DFT results

[Boltzmann equation in r2SCAN+U] TiTaVO6 (I41md), temperature: 300: mean phonon Γ/ω (r2SCAN+U, 300 K) = 4.0 %
[Boltzmann equation in r2SCAN+U] Mn2V3F10 (C2/m), temperature: 300: mean phonon Γ/ω (r2SCAN+U, 300 K) = 2.4 %, wave-like tunneling fraction of the lattice thermal conductivity at 300 K from the Boltzmann transport equation with r2SCAN+U = 8.59 %
[Boltzmann equation in r2SCAN+U] V4CaO9 (P4/n), temperature: 300: mean phonon Γ/ω (r2SCAN+U, 300 K) = 1.1 %, wave-like tunneling fraction of the lattice thermal conductivity at 300 K from the Boltzmann transport equation with r2SCAN+U = 5.55 %
[Boltzmann equation in r2SCAN+U] V2Hf2O9 (Cmce), temperature: 300: mean phonon Γ/ω (r2SCAN+U, 300 K) = 2.9 %, wave-like tunneling fraction of the lattice thermal conductivity at 300 K from the Boltzmann transport equation with r2SCAN+U = 22.46 %
[Boltzmann equation in r2SCAN+U] PbV4O9 (P4/n), temperature: 300: mean phonon Γ/ω (r2SCAN+U, 300 K) = 1.8 %, wave-like tunneling fraction of the lattice thermal conductivity at 300 K from the Boltzmann transport equation with r2SCAN+U = 11.11 %
[Boltzmann equation in r2SCAN+U] CsMnCrF7 (C2), temperature: 300: mean phonon Γ/ω (r2SCAN+U, 300 K) = 3.5 %, wave-like tunneling fraction of the lattice thermal conductivity at 300 K from the Boltzmann transport equation with r2SCAN+U = 40.27 %
[Boltzmann equation in r2SCAN+U] PtFeKO4 (P21/m), temperature: 300: mean phonon Γ/ω (r2SCAN+U, 300 K) = 1.5 %, wave-like tunneling fraction of the lattice thermal conductivity at 300 K from the Boltzmann transport equation with r2SCAN+U = 3.14 %
[Boltzmann equation in r2SCAN+U] MoCu3O6 (Pa-3), temperature: 300: mean phonon Γ/ω (r2SCAN+U, 300 K) = 5.8 %, relative coherence contribution to the lattice thermal conductivity at 300 K (r2SCAN+U) = 35 %